First-principles data

MgPtCuSn (space group F-43m, No. 216) | r²SCAN | density: 10.19 g/cm³ | mean distance to the nearest neighbour: 2.770 Å | lattice constant a: 6.397 Å | mean distance from the Sn site to its 8 nearest neighbours: 2.770 Å
Mg3ZnO4 (space group I-42m, No. 121) | r²SCAN | density: 3.554 g/cm³ | mean distance to the nearest neighbour: 1.969 Å | lattice constant a: 4.556 Å | lattice constant c: 9.108 Å | mean distance from the Mg site to its 4 nearest neighbours: 1.966 Å
ZrPdIn (space group P6_3/mmc, No. 194) | r²SCAN | density: 9.114 g/cm³ | mean distance to the nearest neighbour: 2.799 Å | lattice constant a: 4.753 Å | lattice constant c: 5.820 Å | mean distance from the Pd site to its 7 nearest neighbours: 2.895 Å
W4TaN5 (space group P-6m2) | GGA-PBEsol | density: 16.11 g/cm³ | mean distance to the nearest neighbour: 2.178 Å | lattice constant a: 2.861 Å | lattice constant c: 14.35 Å | mean distance from the Ta site to its 6 nearest neighbours: 2.199 Å
KPdS6Br (space group P312, No. 149) | GGA-PBEsol | density: 2.995 g/cm³ | mean distance to the nearest neighbour: 2.494 Å | lattice constant a: 5.565 Å | lattice constant c: 8.633 Å | mean distance from the S site to its 2 nearest neighbours: 2.387 Å
Ti2Pt2TlSb (space group I-42d) | r²SCAN | density: 11.21 g/cm³ | mean distance to the nearest neighbour: 2.672 Å | lattice constant a: 6.216 Å | lattice constant c: 12.46 Å | mean distance from the Tl site to its 4 nearest neighbours: 2.746 Å
Sc4PN3 (space group Pm-3m) | r²SCAN | density: 3.937 g/cm³ | mean distance to the nearest neighbour: 2.371 Å | lattice constant a: 4.742 Å | mean distance from N to its 6 nearest neighbours: 2.371 Å | mean distance from P to its 6 nearest neighbours: 2.371 Å
MgBiSe2Br (space group C2/m, No. 12) | r²SCAN | density: 5.844 g/cm³ | mean distance to the nearest neighbour: 2.700 Å | lattice constant a: 13.21 Å | lattice constant b: 4.033 Å | lattice constant c: 10.05 Å | β of the conventional cell: 90.38 °
RuPdO2 (space group R-3m, No. 166) | r²SCAN (remark: doubtful: two programs disagree under PBEsol) | density: 8.664 g/cm³ | mean distance from the Ru site to its 6 nearest neighbours: 2.046 Å
Si2ZrTiO8 (space group Cmm2, No. 35) | HSE06 | density: 4.679 g/cm³ | mean distance to the nearest neighbour: 1.812 Å | lattice constant a: 6.178 Å | lattice constant b: 6.345 Å | lattice constant c: 5.852 Å | mean distance from the Si site to its 6 nearest neighbours: 1.811 Å
MgCd3Zn3S7 (space group R3m, No. 160) | r²SCAN | density: 4.138 g/cm³ | mean distance to the nearest neighbour: 2.396 Å | lattice constant a: 3.972 Å | lattice constant c: 68.93 Å | mean distance from the S site to its 4 nearest neighbours: 2.445 Å
Mg2BeHgZn2S6 (space group C2, No. 5) | r²SCAN | density: 3.927 g/cm³ | mean distance to the nearest neighbour: 2.290 Å | lattice constant a: 5.496 Å | lattice constant b: 16.26 Å | lattice constant c: 5.502 Å | β of the conventional cell: 90.19 °
AgNb3O8 (space group C2/c, No. 15) | HSE06 | density: 5.656 g/cm³ | mean distance to the nearest neighbour: 1.901 Å | lattice constant a: 9.745 Å | lattice constant b: 12.00 Å | lattice constant c: 5.168 Å | β of the conventional cell: 90.97 °
Na3LiH4S4 (space group P1, No. 1) | GGA-PBEsol | density: 1.450 g/cm³ | mean distance to the nearest neighbour: 1.805 Å | lattice constant a: 5.823 Å | mean distance from the S site to its first shell of neighbours: 1.361 Å
Ta8CuRuRh2 (space group I4/mmm) | r²SCAN | density: 15.22 g/cm³ | mean distance to the nearest neighbour: 2.757 Å | lattice constant a: 4.563 Å | lattice constant c: 19.06 Å | mean distance from the Ta site to its 14 nearest neighbours: 2.968 Å
Hf2WRu (space group P4/mmm, No. 123) | r²SCAN | density: 15.17 g/cm³ | mean distance to the nearest neighbour: 2.823 Å | lattice constant a: 3.249 Å | lattice constant c: 6.659 Å | mean distance from the W site to its 8 nearest neighbours: 2.866 Å
InGa4PBi4 (space group R3m, No. 160) | r²SCAN | density: 6.788 g/cm³ | mean distance to the nearest neighbour: 2.677 Å | lattice constant a: 4.422 Å | lattice constant c: 54.64 Å | mean distance from the Bi site to its 4 nearest neighbours: 2.753 Å
ScAgSn (space group P-6m2, No. 187) | GGA-PBEsol | density: 7.422 g/cm³ | mean distance to the nearest neighbour: 2.844 Å | lattice constant a: 4.669 Å | lattice constant c: 3.217 Å | mean distance from the Sn site to its 3 nearest neighbours: 2.696 Å
KScIn2I5Cl (space group P1, No. 1) | HSE06 | density: 3.757 g/cm³ | mean distance to the nearest neighbour: 2.933 Å | lattice constant a: 8.241 Å | lattice constant b: 8.534 Å | lattice constant c: 8.328 Å | mean distance from the Sc site to its first shell of neighbours: 2.429 Å
sodium fluoride (space group P6_3/mmc, No. 194) | GGA-PBEsol | density: 2.318 g/cm³ | mean distance to the nearest neighbour: 2.247 Å | lattice constant a: 3.892 Å | lattice constant c: 4.585 Å | mean distance from the Na site to its 5 nearest neighbours: 2.265 Å [measured: NaF (villiaumite, cubic, Fm-3m): density 2.79 g/cm³]
GeSi4C5 (space group R3m, No. 160) | r²SCAN | density: 3.822 g/cm³ | mean distance to the nearest neighbour: 1.890 Å | lattice constant a: 3.111 Å | lattice constant c: 38.11 Å | mean distance from the Ge site to its 4 nearest neighbours: 1.943 Å
LiBaBO3 (space group C2/m, No. 12) | r²SCAN | density: 4.538 g/cm³ | mean distance to the nearest neighbour: 1.740 Å | lattice constant a: 9.299 Å | lattice constant b: 5.472 Å | lattice constant c: 5.866 Å | β of the conventional cell: 95.21 °
In2Ga2As3Sb (space group Amm2, No. 38) | r²SCAN | density: 5.477 g/cm³ | mean distance to the nearest neighbour: 2.551 Å | lattice constant a: 4.224 Å | lattice constant b: 8.498 Å | lattice constant c: 12.09 Å | mean distance from the As site to its 4 nearest neighbours: 2.577 Å
gold monocyanide (space group R3m, No. 160) | HSE06+D3 | density: 5.950 g/cm³ | mean distance to the nearest neighbour: 1.413 Å | lattice constant a: 6.524 Å | lattice constant c: 5.065 Å | mean distance from the Au site to its 2 nearest neighbours: 1.954 Å [measured: AuCN (P6mm): density 7.122 g/cm³]
Cs2H6GeO6 (space group R-3, No. 148) | GGA-PBEsol | density: 4.060 g/cm³ | mean distance to the nearest neighbour: 1.294 Å | lattice constant a: 7.069 Å | mean distance from the Cs site to its 18 nearest neighbours: 3.117 Å
Zn5SSe4 (space group I4/mmm, No. 139) | r²SCAN | density: 6.120 g/cm³ | mean distance to the nearest neighbour: 2.576 Å | lattice constant a: 3.727 Å | lattice constant c: 26.37 Å | mean distance from the Zn site to its 6 nearest neighbours: 2.636 Å
W2TiMoSe8 (space group P3m1, No. 156) | r2SCAN+rVV10 | density: 7.529 g/cm³ | mean distance to the nearest neighbour: 2.535 Å | lattice constant a: 3.343 Å | lattice constant c: 26.06 Å | mean distance from the Se site to its 3 nearest neighbours: 2.536 Å
HfPbGe2O8 (space group C2/m, No. 12) | r²SCAN | density: 8.101 g/cm³ | mean distance to the nearest neighbour: 1.933 Å | lattice constant a: 9.339 Å | lattice constant b: 6.174 Å | lattice constant c: 4.686 Å | β of the conventional cell: 90.90 °
La2Ir2Au (space group Immm) | r²SCAN | density: 12.60 g/cm³ | mean distance to the nearest neighbour: 2.785 Å | lattice constant a: 4.602 Å | lattice constant b: 5.831 Å | lattice constant c: 8.438 Å | mean distance from the Au site to its 4 nearest neighbours: 2.808 Å
ZrPtSn (space group F-43m, No. 216), -3% uniaxial strain parallel to [001] | r²SCAN | density: 10.47 g/cm³ | mean distance to the nearest neighbour: 2.754 Å | shortest distance from Zr to its first shell of neighbours: 2.754 Å | longest distance from Zr to its first shell of neighbours: 2.754 Å | mean transverse strain: 0.977 %
L12 Fe3Pt (space group Pm-3m), +1.2% biaxial strain in the (110) plane | r²SCAN | density: 11.51 g/cm³ | mean distance to the nearest neighbour: 2.576 Å | shortest distance from Pt to its first shell of neighbours: 2.576 Å | longest distance from Pt to its first shell of neighbours: 2.680 Å | strain normal to the (110) plane: -2.725 %
tin(IV) oxide (space group Ama2, No. 40) | HSE06 | density: 3.543 g/cm³ | mean distance to the nearest neighbour: 1.931 Å | lattice constant a: 9.701 Å | lattice constant b: 10.03 Å | lattice constant c: 5.806 Å | mean distance from the Sn site to its 4 nearest neighbours: 1.931 Å [measured: SnO2 (cassiterite, P42/mnm): density 6.99 g/cm³ (pure material)]